compound; case; method; remark; result
polar o-phase (Pca21) Hf0.5Zr0.5O2 (100) film with 6 layers of metal ions and vacuum on both sides; polar axis c, Hf and Zr in alternate planes, 1×2 cell, bare, doped with 2 La for Hf and 1 O vacancy per 51 Å² cell, dopants in the middle layers; r2SCAN+rVV10; "not checked against measurements; the doped film is only metastable"; "ECN_av(La) 6.0; ⟨d_bond⟩ of La 2.382 Å; mean net atomic charge of La from Bader analysis 2.11 e; minimum distance between lanthanum atoms 3.49 Å; smallest separation between lanthanum and a vacant oxygen site 2.03 Å; average change in the vectors between bonded atoms far from any dopant 0.13 Å"
polar o-phase (Pca21) HfO2 (100) film with 6 layers of metal ions and vacuum on both sides; polar axis c, 1×2 cell, bare, doped with 1 La for Hf and 1 interstitial H per 51 Å² cell, dopants in the second cation layer; r2SCAN+rVV10; "not checked against measurements; includes a lasting rearrangement of the host; includes a move of the H to the surface"; "ECN_av(La) 5.6; ⟨d_bond⟩ of La 2.381 Å; mean net atomic charge of La from Bader analysis 2.15 e; shortest La–H distance 2.97 Å; average change in the vectors between bonded atoms far from any dopant 0.03 Å"